PBEsol+DMFT gives FePd<sub>4</sub> (I4/m, tetragonal) a largest local d moment surviving at long times in the paramagnet of 3.046 Bohr magnetons and a largest unscreened (instantaneous) d-shell local moment of 3.143 Bohr magnetons.
PBEsol+DMFT gives BaCoGa2 (P21/m) a largest local d moment surviving at long times in the paramagnet of 0.256 Bohr magnetons, a largest unscreened (instantaneous) d-shell local moment of 1.403 Bohr magnetons and a mass enhancement m*/m of 1.315.
PBEsol+DMFT gives a N<sub>O</sub> center (site 1 of 3) in Sr<sub>2</sub>CuSi<sub>2</sub>O<sub>7</sub> (P-42<sub>1</sub>m, tetragonal) (x_N = 3.57%) (remark: doubtful: the run may have ended in a false, metastable or unconverged electronic or spin state) a largest local d moment surviving at long times in the paramagnet of 0.954 Bohr magnetons and a largest unscreened (instantaneous) d-shell local moment of 0.982 Bohr magnetons.
PBEsol+DMFT predicts that a neutral Ca vacancy in CaFeB (P4/nmm) (24-atom cell) has a largest local d moment surviving at long times in the paramagnet of 0.637 Bohr magnetons and a largest unscreened (instantaneous) d-shell local moment of 1.792 Bohr magnetons.
PBEsol+DMFT predicts that Pt substituting for Pd in B2 MnPd (Pm-3m) (1 in 16) has a largest local d moment surviving at long times in the paramagnet of 3.917 Bohr magnetons and a largest unscreened (instantaneous) d-shell local moment of 4.002 Bohr magnetons.
PBEsol+DMFT predicts that the (100) surface of VAu (P21/m) (5.5 Å film) has a largest local d moment surviving at long times in the paramagnet of 0.662 Bohr magnetons, a largest unscreened (instantaneous) d-shell local moment of 2.065 Bohr magnetons and a mass enhancement m*/m of 1.456.
PBEsol+DMFT predicts that Zr<sub>6</sub>FeSn<sub>2</sub> (P-62m, hexagonal) has a largest local d moment surviving at long times in the paramagnet of 0.296 Bohr magnetons, a largest unscreened (instantaneous) d-shell local moment of 1.791 Bohr magnetons and a mass enhancement m*/m of 1.064.
PBEsol+DMFT gives Sr<sub>2</sub>CoAuN (P4/mmm, tetragonal) a largest local d moment surviving at long times in the paramagnet of 0.829 Bohr magnetons and a largest unscreened (instantaneous) d-shell local moment of 1.672 Bohr magnetons.
PBEsol+DMFT predicts that an O<sub>N</sub> center (next to 6 Ti) in Ti<sub>2</sub>V<sub>2</sub>AlN<sub>3</sub> (P6<sub>3</sub>/mmc, hexagonal) (x_O = 16.7%) has a largest local d moment surviving at long times in the paramagnet of 0.414 Bohr magnetons and a largest unscreened (instantaneous) d-shell local moment of 1.895 Bohr magnetons.
PBEsol+DMFT gives LaRuSbO<sub>6</sub> (P312, trigonal) a largest local d moment surviving at long times in the paramagnet of 1.751 Bohr magnetons and a largest unscreened (instantaneous) d-shell local moment of 2.088 Bohr magnetons.
PBEsol+DMFT gives Ni4SnGeS8 (F-43m) a largest local d moment surviving at long times in the paramagnet of 0.581 Bohr magnetons, a largest unscreened (instantaneous) d-shell local moment of 1.187 Bohr magnetons and a mass enhancement m*/m of 2.076.
PBEsol+DMFT predicts that an In<sub>Mo</sub> center (site 3 of 3) in Mo<sub>7</sub>CrN<sub>8</sub> (P3m1, trigonal) (1 in every 14 substituted) has a largest local d moment surviving at long times in the paramagnet of 0.806 Bohr magnetons and a largest unscreened (instantaneous) d-shell local moment of 2.037 Bohr magnetons.
PBEsol+DMFT gives Ir2CoAl (P3m1) a largest local d moment surviving at long times in the paramagnet of 0.392 Bohr magnetons, a largest unscreened (instantaneous) d-shell local moment of 1.475 Bohr magnetons and a mass enhancement m*/m of 1.354.
PBEsol+DMFT gives a Zn<sub>Fe</sub> center (site 2 of 3) in Hf<sub>6</sub>Fe<sub>5</sub>Rh (C2/m, monoclinic) (1 in every 10 substituted) a largest local d moment surviving at long times in the paramagnet of 0.391 Bohr magnetons and a largest unscreened (instantaneous) d-shell local moment of 1.702 Bohr magnetons.
PBEsol+DMFT predicts that a (010)-oriented surface of LaCrSe<sub>3</sub> (Pnma, orthorhombic) (slab thickness = 3.9 Å) has a largest local d moment surviving at long times in the paramagnet of 2.909 Bohr magnetons and a largest unscreened (instantaneous) d-shell local moment of 3.241 Bohr magnetons.
PBEsol+DMFT predicts that a Cd<sub>In</sub> center in In<sub>2</sub>MnTeO<sub>8</sub> (Cmmm, orthorhombic) (1 in every 4 substituted) has a largest local d moment surviving at long times in the paramagnet of 2.990 Bohr magnetons and a largest unscreened (instantaneous) d-shell local moment of 3.202 Bohr magnetons.